Q: What does vdW-DF2 give for HgZn3S2Se2 (space group P3m1)?
A: The volume is 24.8 Å³/atom.

Q: What does DFT-PBEsol give for WTi2V2C5 (space group R3m)?
A: The density of states within about 0.2 eV of the Fermi level is 0.338 states/eV per atom.

Task: estimate the DFT-PBEsol result for Zn6Se5Te (space group P3m1).
Answer: density 5.441 g/cm³, mean distance to the nearest neighbour 2.454 Å, lattice constant a 4.029 Å, lattice constant c 19.86 Å and mean distance from the Zn site to its 4 nearest neighbours 2.473 Å

Task: estimate the DFT-r2SCAN result for C2 Nb1 Si2 Ti3 (space group Pmmm) (at p = 16 GPa).
Answer: lattice constant a 3.349 Å, lattice constant b 4.479 Å, lattice constant c 6.435 Å, density 5.448 g/cm³, mean distance to the nearest neighbour 2.315 Å and mean distance from the C site to its 12 nearest neighbours 2.625 Å

Task: estimate the DFT-PBEsol result for Ga2 Ge2 Te5 (space group P-3m1) (remark: doubtful: it includes the strain energy of another functional's geometry).
Answer: formation energy -0.16 eV/atom

Task: estimate the DFT-PBEsol result for Cd1 Cu1 In1 O3 (space group P3m1).
Answer: density of states within about 0.2 eV of the Fermi level 0.299 states/eV per atom

Task: estimate the DFT-HSE06 result for normal spinel CuGa2O4.
Answer: net magnetic moment 0.14 μB/atom

Q: What does vdW-DF2 give for Ba2 O6 Pb1 Sn1 (space group P4/mmm)?
A: The theoretical band gap is 0.00 eV.

Task: estimate the AM05 result for As1 Ca1 I1 Mg1 (space group Pmm2) (under biaxial strain of +3% in the (001) plane, other dimensions fixed).
Answer: theoretical band gap 1.06 eV

Q: What does DFT (LDA) give for wurtzite CuI (space group P6_3mc) (+2% strain applied along the [0001] axis)?
A: The energy relative to the unstrained cell is 2.223 meV/atom and the uniaxial stress, positive in tension is 1.396 GPa.

Task: estimate the DFT-PBEsol result for O6 Si2 Sn1 (space group C222).
Answer: hole mass (harmonic mean over directions) 1.963 m_e

As measured, Fe (Im-3m) has an ordered moment of 2.18 μB (for Fe, net of 3d and 4s parts, neutron diffraction).
Task: estimate the WC result for Fe (space group Im-3m).
Answer: density of states within about 0.2 eV of the Fermi level 0.952 states/eV per atom, mean Fermi velocity 4.161 10⁵ m/s, spin polarisation near the Fermi level 44.38 % and largest spin moment on one atom 2.089 μB